Calculated properties

| formula | symmetry | system | functional | remark | result |
|---|---|---|---|---|---|
| indium gallium zinc oxide | P2/m | hafnium at the indium position next to a zinc antisite on the gallium site, Ga and Zn ordered in rows, charge +1, spin 1/2, on the In site with 6 O at a mean 2.19 Å, about Cs symmetry, nucleus: Hf with 7 O at 2.08 to 2.33 Å, part of the defect, 6.18 Å from the atom with the most spin | PBEsol on HSE06 geometries | not a gapped ground state in this method | integrated spin magnetization in the atom's Voronoi volume 0.000 electrons |
| sinoite (disilicon dinitride oxide) | - | boron at the silicon position next to an oxygen antisite on the nitrogen site, charge -1, spin 1/2, about C1 symmetry, nucleus: Si with 1 O at 1.61 Å and 3 N at 1.73 to 1.74 Å, 2.74 Å from the atom with the most spin | DD-PBE0 on HSE06 geometries | this charge is never the stable one | integrated spin magnetization in the atom's Voronoi volume 0.003 electrons |
| elemental silicon | - | substitutional platinum dopant next to a substitutional sulfur dopant, charge 0, spin 1, about C3v symmetry, nucleus: Si with 4 Si at 2.35 to 2.36 Å, 5.81 Å from the atom with the most spin, mean of 3 alike | HSE06 hybrid DFT | the ground state is unsure; sensitive to the k-mesh | integrated spin magnetization in the atom's Voronoi volume 0.008 electrons; atomic s spin population ρ_s (PAW sphere) 0.001 electrons; integrated p spin density inside the atomic PAW sphere 0.003 electrons |
| bixbyite yttrium(III) oxide | - | copper at the yttrium position, charge +1, spin 1/2, on the Y site with 6 O at a mean 2.28 Å, about C1 symmetry, nucleus: Y with 6 O at 2.20 to 2.29 Å, 2.27 Å from the atom with the most spin | HSE06 hybrid DFT | - | integrated spin magnetization in the atom's Voronoi volume -0.011 electrons; atomic s spin population ρ_s (PAW sphere) -0.002 electrons; integrated p spin density inside the atomic PAW sphere -0.007 electrons; d-orbital spin population in the atom's PAW sphere -0.013 electrons |